Computed values

crystal & symmetry & system & theory & result \\
\hline
La2NiMnO6 & P21/c & - & r2SCAN+U & compression modulus 167 GPa \\
ZrTi2Co & No. 123 & - & r²SCAN & enthalpy of formation -0.14 eV/atom \\
B2 RhAl & Pm-3m & - & r²SCAN & shear modulus of elasticity 117 GPa; Young's modulus 298 GPa \\
cristobalite-type BAsO4 & No. 82 & - & HSE & magnetization M 0.00 μB/atom \\
CuCd2GaSe4 & No. 121 & H_i center & the study of a defect in DD-RSH-CAM (with r2SCAN+rVV10's lattice and size correction) & donor level below the CBM (DD-RSH-CAM) 0.27 eV; acceptor charge transition level (CTL) of the defect above E_V in DD-RSH-CAM 1.72 eV; deepest defect level from the nearest band edge (DD-RSH-CAM) 0.27 eV; ΔE_form(H_i, q = +1, E_F = E_VBM) from DD-RSH-CAM with a H2(g) reservoir 0.45 eV \\
Hf8C4N3 & No. 12 & - & r²SCAN & enthalpy of formation -1.42 eV/atom \\
AlTaO4 & No. 12 & Zn_i center & the study of a defect (r2SCAN, against HSE06's band edges) & mid-gap defect formation energy in the most favourable chemical-potential limit 0.35 eV; interstitial formation energy at mid-gap (elemental reference) 0.35 eV \\
(21-31)-oriented Ti2N surface & No. 162 & - & r²SCAN & workfunction 3.40 eV \\
BaSeF6 & No. 166 & - & r2SCAN+rVV10 & calculated band gap 4.44 eV \\
tetragonal zircon BiVO4 & I41/amd & - & r2SCAN+rVV10 & splitting between the lowest and next conduction bands at the conduction band minimum 0.83 eV; minimum energy spacing between the highest and second-highest valence bands near the band edge 0.77 eV; m_h* along the lightest direction 0.41 m_e; highest hole effective mass in any crystal direction 1.75 m_e; depth of the highest opposite-spin valence state below the valence band maximum 0.00 eV; VB1–VB2 splitting at the VBM 0.97 eV \\
(01-12)-oriented AcHf2N3 surface & No. 164 & - & r²SCAN & workfunction 2.42 eV \\
(110)-oriented Zn3Mn2Ta4O16 surface & No. 1 & - & r²SCAN & γ_surf 1.04 J/m^2 \\